According to HSE06, Ba4P2O (Cmce) has a computed band gap of 1.59 eV. According to r²SCAN, MgNiIrSn (F-43m) has an interband ε2 (3 eV) of 13 and an interband ε2 (5 eV) of 6.2. At the r²SCAN level, CeFeH5 (Immm) shows a volume of 8.3 Å³/atom. According to r2SCAN+rVV10, Rb2SnTe5 (I4/mcm) has a gap slope with pressure of -85.5 meV/GPa, a computed gap slope with log volume of 1.67 eV, a computed least direct gap slope with log volume of 1.67 eV and a hydrostatic bulk modulus of 19.6 GPa. According to r²SCAN, CaSnF6 (P312) has an energy above hull of 7 meV/atom, a cohesive energy of 4.64 eV/atom, a density of 3.72 g/cm³ and a formation energy with spin-orbit coupling of -3.310 eV/atom. According to r²SCAN, YHf3 (P6_3/mmc) has a states at Fermi level with spin-orbit coupling of 0.72 per eV per atom and a cohesive energy with spin-orbit coupling of 5.42 eV/atom. At the r²SCAN level, Mg3TaPd12 (P4/mmm) shows an energy of formation of -0.49 eV/atom. According to r²SCAN, Mn3N4 (Pnma) has a largest spin moment within a sphere of 2.59 μB, a mean spin splitting in the top 1 eV of filled states of 0.019 eV, a mean spin splitting in the bottom 1 eV of empty states of 0.044 eV, a largest spin polarisation of a current of 19 % and a best other order less best altermagnet of 8.6 meV per magnetic atom. At the r²SCAN level, Sc2CrRu5B2 (P4/mbm) shows a bulk modulus of 246 GPa. According to r²SCAN, Y3Co7Ga2 (R-3m) has a shear modulus of 50.3 GPa, a Young's modulus of 132 GPa, a Poisson ratio of 0.32, a density of 7.48 g/cm³, a hydrostatic bulk modulus of 119 GPa and a universal anisotropy index of 0.48. According to r2SCAN+rVV10, Zr3NbTe8 (R-3m) has a colour CIELAB (L*) of 59, a colour CIELAB (a*) of 8, a colour CIELAB (b*) of -2 and a colour CIELAB (C*) of 8. According to r²SCAN, NiPtSi (Pnma) has a unscreened plasma energy of free electrons of 5.65 eV, a least unscreened plasma energy over polarisations of 4.61 eV, a lowest plasmon of 21.34 eV, a plasmonic quality −ε1/ε2 at 633 nm of 0.57, a sunlight absorbed by an opaque piece of 34 % and a daylight through a 10 nm film of 31 %.